{"compound": "CaLaCu", "space_group": "I4mm", "method": "r2SCAN+rVV10", "optical absorption per unit volume of a small spherical particle in water between 400 and 700 nm [μm²/μm³]": 29, "optical absorption per unit volume of a small spherical particle in water between 700 and 1350 nm [μm²/μm³]": 5.8}
{"compound": "Y4AgTe2Se", "space_group": "P2/m", "method": "r2SCAN+rVV10", "optical absorption per unit volume of a small spherical particle in water between 400 and 700 nm [μm²/μm³]": 22, "optical absorption per unit volume of a small spherical particle in water between 700 and 1350 nm [μm²/μm³]": 11}
{"compound": "BaPd3O4", "space_group": "Pm-3n", "method": "r2SCAN", "optical absorption per unit volume of a small spherical particle in water between 400 and 700 nm [μm²/μm³]": 23, "optical absorption per unit volume of a small spherical particle in water between 700 and 1350 nm [μm²/μm³]": 6.8}
{"compound": "Ti4GaSnN2", "space_group": "P-6m2", "method": "r2SCAN", "optical absorption per unit volume of a small spherical particle in water between 400 and 700 nm [μm²/μm³]": 15, "optical absorption per unit volume of a small spherical particle in water between 700 and 1350 nm [μm²/μm³]": 5.8}
{"compound": "GaAl", "space_group": "I4_1/amd", "method": "r2SCAN", "optical absorption per unit volume of a small spherical particle in water between 400 and 700 nm [μm²/μm³]": 1.8, "optical absorption per unit volume of a small spherical particle in water between 700 and 1350 nm [μm²/μm³]": 0.76}
{"compound": "La2Cu3AuGe4", "space_group": "P-4m2", "method": "r2SCAN", "optical absorption per unit volume of a small spherical particle in water between 400 and 700 nm [μm²/μm³]": 15, "optical absorption per unit volume of a small spherical particle in water between 700 and 1350 nm [μm²/μm³]": 7.2}
{"compound": "Er3Pd8Sb4", "space_group": "Fm-3m", "method": "r2SCAN", "optical absorption per unit volume of a small spherical particle in water between 400 and 700 nm [μm²/μm³]": 18, "optical absorption per unit volume of a small spherical particle in water between 700 and 1350 nm [μm²/μm³]": 7.1}
{"compound": "TiTaInC", "space_group": "P-3m1", "method": "r2SCAN", "optical absorption per unit volume of a small spherical particle in water between 400 and 700 nm [μm²/μm³]": 12, "optical absorption per unit volume of a small spherical particle in water between 700 and 1350 nm [μm²/μm³]": 4.6}
{"compound": "TaNb14Sn", "space_group": "P4/mmm", "method": "r2SCAN", "optical absorption per unit volume of a small spherical particle in water between 400 and 700 nm [μm²/μm³]": 13, "optical absorption per unit volume of a small spherical particle in water between 700 and 1350 nm [μm²/μm³]": 3.5}
{"compound": "LaRuPF", "space_group": "P4/nmm", "method": "r2SCAN", "optical absorption per unit volume of a small spherical particle in water between 400 and 700 nm [μm²/μm³]": 16, "optical absorption per unit volume of a small spherical particle in water between 700 and 1350 nm [μm²/μm³]": 3.8}
{"compound": "Ag4GaSn", "space_group": "Imma", "method": "r2SCAN", "optical absorption per unit volume of a small spherical particle in water between 400 and 700 nm [μm²/μm³]": 13, "optical absorption per unit volume of a small spherical particle in water between 700 and 1350 nm [μm²/μm³]": 3.6}
{"compound": "niobium diphosphide", "space_group": "C2/m", "method": "r2SCAN", "optical absorption per unit volume of a small spherical particle in water between 400 and 700 nm [μm²/μm³]": 7.2, "optical absorption per unit volume of a small spherical particle in water between 700 and 1350 nm [μm²/μm³]": 2.6}
{"compound": "Y6RuIr5", "space_group": "Immm", "method": "r2SCAN", "optical absorption per unit volume of a small spherical particle in water between 400 and 700 nm [μm²/μm³]": 25, "optical absorption per unit volume of a small spherical particle in water between 700 and 1350 nm [μm²/μm³]": 4.4}
{"compound": "CaMgAg2Al2", "space_group": "P-3m1", "method": "r2SCAN", "optical absorption per unit volume of a small spherical particle in water between 400 and 700 nm [μm²/μm³]": 16, "optical absorption per unit volume of a small spherical particle in water between 700 and 1350 nm [μm²/μm³]": 4.4}
{"compound": "BaRh2Ge2", "space_group": "I4/mmm", "method": "r2SCAN", "optical absorption per unit volume of a small spherical particle in water between 400 and 700 nm [μm²/μm³]": 17, "optical absorption per unit volume of a small spherical particle in water between 700 and 1350 nm [μm²/μm³]": 6.0}
{"compound": "TaVMo3", "space_group": "Cmcm", "method": "r2SCAN", "optical absorption per unit volume of a small spherical particle in water between 400 and 700 nm [μm²/μm³]": 10, "optical absorption per unit volume of a small spherical particle in water between 700 and 1350 nm [μm²/μm³]": 3.8}